{"compound": "CH₃OH(ads) → CH₃O(ads) + H(ads) on acetylacetonate-covered Ru(101̄5) (1.8 ligands/nm²)", "system": "1.69 nm² cell, acac: acetylacetonate", "method": "optB88-vdW//rev-vdW-DF2", "remark": "the same calculation in rev-vdW-DF2 missed its lab check on clean surfaces' barriers; the barrier may be too high, as the path starts above the reactants' lowest state; any barrier to entering the layer is left out", "apparent activation energy relative to the gas-phase reactant [eV]": -0.27}
{"compound": "CH₃CH₂OH* → CH₂CH₂OH* + H* on Mo(110) precovered with 10.7 O/nm²", "system": "cell cross-section 1.12 nm^2", "method": "r2SCAN+rVV10//rev-vdW-DF2", "remark": "the same calculation in rev-vdW-DF2 missed its lab check on clean surfaces' barriers; the layer has a lower arrangement that the search missed; the layer rearranges into a higher form than its reference, and a lower one may exist; any barrier to entering the layer is left out", "apparent activation energy relative to the gas-phase reactant [eV]": -0.29}
{"compound": "decomposition of surface-bound IrH(CO)₄ to surface-bound Ir(CO)₄ and H on Ir(111) with 5.8 coadsorbed CO per nm²", "system": "cell cross-section 1.03 nm^2", "method": "RPBE//rev-vdW-DF2", "remark": "the layer rearranges into a higher form than its reference, and a lower one may exist; only an estimate, as no saddle converged", "apparent activation energy relative to the gas-phase reactant [eV]": 0.29}